AuCu5 (Cmmm) | DFT-PBEsol | volume: 12.3 Å³ per atom
Ba2Ag6In (P-3m1) | DFT-HSE06 | volume: 25.7 Å³ per atom
LaPd3Sn (Imma) | PET-MAD-S 1.6 (machine-learned potential) | volume: 20.7 Å³ per atom
TiMoW4PtAl (Pm) | r²SCAN-L | volume: 15.7 Å³ per atom